## Ga1 Sb1 Zr4 (space group P4/mcc), neutral H in an interstitial position, 24 atoms per supercell, pure elements as reference
r2SCAN results
ΔEf: -0.8 eV

## Al3 As3 In2 P2 (space group C2), neutral P self-interstitial, 30 atoms per supercell, pure elements as reference
PBEsol results
remark: doubtful
ΔEf: 2.6 eV

## ordered Hf0.375Ti0.625Si (space group Pm), neutral Ti-on-Hf antisite defect (site 1 of 3), 32 atoms per supercell, pure elements as reference
PBEsol results
ΔEf: 0.1 eV

## Cd1 Hg7 S4 Se4 (space group Pm), neutral missing Hg atom (site 3 of 7), 32 atoms per supercell, pure elements as reference
HSE06 results
remark: doubtful: it includes the strain energy of another functional's geometry
ΔEf: 3.1 eV

## As2Se3 (space group C2/m), neutral Se vacancy (site 2 of 3), 30-atom cell, As-rich
PBEsol+D3 results
remark: doubtful: it includes the strain energy of another functional's geometry
ΔEf: 1.3 eV

## Te6 Ti3 V1 (space group R-3), neutral Te-on-Ti antisite defect (7-fold site), 30 atoms per supercell, pure elements as reference
MACE-MPA-0 (machine-learned potential) results
ΔEf: 3.0 eV

## trigonal Ge4Sb2Te7, neutral Te-on-Sb antisite defect, 52 atoms per supercell, pure elements as reference
LDA results
ΔEf: 0.9 eV

## Cd2 Mg1 Te4 Zn1 (space group Pmm2), neutral missing Zn atom, 32 atoms per supercell, pure elements as reference
HSE06 results
remark: doubtful: it includes the strain energy of another functional's geometry
ΔEf: 3.4 eV